When an O atom (bonded to 4 Zn at 1.92 to 2.12 Å) in amorphous Ga-Zn oxide (Ga:Zn = 1:5) (defect-free, quenched sample 4) is calculated with r2SCAN with semicore states (remark: such values missed their lab check; a learned potential made the glass), the quadrupole coupling C_Q of ¹⁷O is 1.54 MHz.
When an O atom (bonded to 1 In and 3 Zn; 3.10 Å from the defect) at interstitial H (charge +1; as a hydroxyl; nearest metals Zn at 2.5 Å, Zn at 2.5 Å, In at 2.6 Å, Zn at 2.9 Å and Zn at 2.9 Å) in amorphous indium-zinc oxide (1:1 In:Zn) is calculated with r²SCAN (remark: such values missed their lab check; a learned potential made the glass), the quadrupole coupling C_Q of ¹⁷O is 3.12 MHz and the field-gradient asymmetry η is 0.36.
We ran LAK on r2SCAN geometries on an O atom (bonded to 1 Ga and 2 Zn at 1.81 to 1.95 Å) in amorphous gallium-zinc oxide (5:1 Ga:Zn) (quenched, defect-free, sample ID 4) (remark: such values missed their lab check; a learned potential made the glass) and found that its quadrupole coupling C_Q of ¹⁷O is 4.75 MHz.
When an O atom (bonded to 2 Ga and 1 Zn; 3.11 Å from the defect) at an O vacancy holding one H (charge +1; as H on metal; the missing O was bonded to 1 In and 2 Ga; nearest metals Ga at 1.7 Å, In at 2.7 Å, Ga at 2.9 Å, Ga at 3.0 Å and Zn at 3.1 Å) in amorphous In-Ga-Zn-O (In:Ga:Zn = 1:2:1) is calculated with LAK on r2SCAN geometries (remark: such values missed their lab check; a learned potential made the glass), the quadrupole coupling C_Q of ¹⁷O is -4.63 MHz.
We ran LAK on r2SCAN geometries on an O atom (bonded to 3 In and 1 Zn; 2.58 Å from the defect) at an O vacancy (charge 0; the missing O was bonded to 1 In, 1 Ga and 2 Zn; nearest metals Ga at 1.7 Å, Zn at 2.0 Å, In at 2.4 Å, Zn at 2.5 Å and Ga at 3.2 Å) in amorphous In-Ga-Zn oxide (In:Ga:Zn = 3:2:1) (remark: such values missed their lab check; a learned potential made the glass) and found that its quadrupole coupling C_Q of ¹⁷O is -2.62 MHz.
We ran r²SCAN on an O atom (bonded to 3 Zn; to 1 Ga and 3 Zn without the defect; 2.87 Å from the defect) at an O vacancy with one H 3.0 Å away (charge -1; as H on metal; the missing O was bonded to 2 Ga and 2 Zn; the metals nearest to the vacant site are Ga at 1.1 Å, Ga at 1.7 Å, Zn at 2.5 Å, Ga at 3.2 Å and Zn at 3.4 Å) in amorphous gallium-zinc oxide (2:1 Ga:Zn) (remark: such values missed their lab check; a learned potential made the glass; metals trap two of the electrons; includes a lasting rearrangement of the glass) and found that its quadrupole coupling C_Q of ¹⁷O is 3.93 MHz and its field-gradient asymmetry η is 0.09.
When an O atom (neighbours Zn at 1.87 Å (which has 3 O), Zn at 1.99 Å (4 O), Zn at 2.00 Å (4 O), Zn at 2.03 Å (4 O); 2.8 Å from the defect) at an O vacancy (charge +2; the missing O was bonded to 1 In and 3 Zn; nearest metals Zn at 1.6 Å, Zn at 2.2 Å, Zn at 2.2 Å, In at 3.2 Å and In at 3.3 Å) in amorphous indium-zinc oxide (1:2 In:Zn) is calculated with LAK on r2SCAN geometries (remark: such values missed their lab check; a learned potential made the glass; includes a lasting rearrangement of the glass), the quadrupole coupling C_Q of ¹⁷O is 2.24 MHz and the field-gradient asymmetry η is 0.25.
We ran HSE06 on r2SCAN geometries on an O atom (bonded to 4 Zn; 3.89 Å from the defect) at an O vacancy (charge 0; the missing O was bonded to 2 In and 2 Zn; nearest metals Zn at 1.7 Å, In at 1.9 Å, In at 2.3 Å, Zn at 2.3 Å and Zn at 2.9 Å) in amorphous indium-zinc oxide (1:5 In:Zn) (remark: such values missed their lab check; a learned potential made the glass; it may ionize in a larger cell) and found that its quadrupole coupling C_Q of ¹⁷O is -2.09 MHz.